First-principles data

* As9 In8 Lu1 (space group #160), far pair: SCAN+rVV10 (remark: doubtful: it includes the strain energy of another functional's geometry) defect pairing energy (negative when pairing is favourable) -0.037 eV
* As1 Nb1 P2 Ta2(010) surface (space group #38), 10.0 Å film: PET-MAD-S 1.6 (machine-learned potential) surface energy per unit area 2.57 J/m²
* Nb2Co7, (001) film, about 12 Å thick: HSE06 density of states N(E) averaged over approximately E_F ± 0.2 eV 0.368 states/eV per atom, spin polarisation in the vicinity of the Fermi level 3.52 %, largest local magnetic moment (spin contribution) 1.950 μ_B
* Mg5Pd4Sn (space group P4/mmm), Ca substituting for Mg (site 3 of 3), 1 in 20: SevenNet-l3i5 (machine-learned potential) energy of substitution -0.22 eV
* V6SnGe (space group Pm-3): rVV10 density of states N(E) averaged over approximately E_F ± 0.4 eV 1.336 states/eV per atom
* As2 La1 Pd2 Sr1 (space group #44): r2SCAN E_f -1.26 eV/atom
* Ge3 Hf3 Ti2 (space group #193), Bi_Ge center, 1 in 12: r²SCAN+D3(BJ) energy of substitution 2.00 eV
* La2RhAl4Ge2 (space group I4/mmm), (100) surface, 6.4 Å film: HSE06 (remark: doubtful: it includes the strain energy of another functional's geometry) surface energy per unit area 1.26 J/m²